Simulation summary

| compound | symmetry | theory | result |
|---|---|---|---|
| V3CrC | C2/m | r²SCAN | mean Bader basin volume (V) 10.8 Å³; mean Bader basin volume (Cr) 14.8 Å³; mean Bader basin volume (C) 10.7 Å³ |
| LaWB4 | Pbam | r²SCAN | mean Bader basin volume (La) 17.7 Å³; mean Bader basin volume (W) 14.2 Å³; mean Bader basin volume (B) 9.4 Å³ |
| Cs4KCd3F12 | Im-3m | r²SCAN | mean Bader basin volume (Cs) 33.5 Å³; mean Bader basin volume (K) 16.8 Å³; mean Bader basin volume (Cd) 13.7 Å³; mean Bader basin volume (F) 15.5 Å³ |
| Cs2RbV3F12 | P-1 | r2SCAN+U | mean Bader basin volume (Cs) 37.0 Å³; mean Bader basin volume (Rb) 24.2 Å³; mean Bader basin volume (V) 7.8 Å³; mean Bader basin volume (F) 15.2 Å³ |
| VNi2Pd6 | C2/m | r²SCAN | mean Bader basin volume (V) 9.7 Å³; mean Bader basin volume (Ni) 11.5 Å³; mean Bader basin volume (Pd) 15.3 Å³ |
| Ge11Si18P3 | P1 | r²SCAN | mean Bader basin volume (Ge) 22.3 Å³; mean Bader basin volume (Si) 19.0 Å³; mean Bader basin volume (P) 26.8 Å³ |
| AgSb2Se4 | C2/m | r2SCAN+rVV10 | mean Bader basin volume (Ag) 18.9 Å³; mean Bader basin volume (Sb) 21.1 Å³; mean Bader basin volume (Se) 29.7 Å³ |
| C10H14 | P21/c | r2SCAN+rVV10 | mean Bader basin volume (C) 11.3 Å³; mean Bader basin volume (H) 6.6 Å³ |